First-principles data

Al₇AuSr₂ in P-4m2 by OFR2 => atomic volume 21.4 Å^3/atom
Ag₂Hf in P4/nmm, at 5 GPa by HSE06 hybrid DFT => atomic volume 18.5 Å^3/atom
MgHgGe2As4 in I-4 by vdW-DF2 => atomic volume 28.7 Å^3/atom
Li₄PoTe in P4/mmm by r2SCAN meta-GGA => atomic volume 24.1 Å^3/atom